Calculated properties

| Crystal | System | Method | Remark | Initial-state Ga 1s core-level binding energy shift relative to the Ga average in the defect-free film [eV] | Initial-state gallium 1s core-electron binding energy minus that of the same atom without the defect [eV] |
|---|---|---|---|---|---|
| amorphous indium-gallium oxide (1:5 In:Ga) | Ga atom (bonded to 4 O; 3.62 Å from the defect) at an O vacancy (charge +2; the missing O was bonded to 3 Ga; nearest metals Ga at 2.0 Å, Ga at 2.0 Å, Ga at 2.3 Å, Ga at 2.8 Å and Ga at 3.0 Å) | DFT (r2SCAN) | not checked against measurements; a learned potential made the glass; without the cell's charged background, about 0.2 eV higher per unit of positive charge; with the core hole its sign may differ | 0.13 | 0.06 |
| amorphous Ga-Zn oxide (Ga:Zn = 5:1) | Ga atom (bonded to 4 O; 3.01 Å from the defect) at an O vacancy (charge 0; the missing O was bonded to 2 Ga and 1 Zn; nearest metals Ga at 1.6 Å, Ga at 1.7 Å, Zn at 2.6 Å, Ga at 3.0 Å and Ga at 3.3 Å) | DFT (r2SCAN) | not checked against measurements; a learned potential made the glass; with the core hole its sign may differ | -0.08 | -0.15 |
| amorphous Ga-Zn oxide (Ga:Zn = 2:1) | Ga atom (bonded to 4 O; 2.37 Å from the defect) at interstitial H (charge +1; as a hydroxyl; nearest metals Ga at 2.4 Å, Zn at 2.5 Å, Ga at 2.5 Å, Ga at 2.6 Å and Zn at 3.3 Å) | DFT (r2SCAN) | not checked against measurements; a learned potential made the glass; without the cell's charged background, about 0.2 eV higher per unit of positive charge; with the core hole its sign may differ | 0.35 | 0.61 |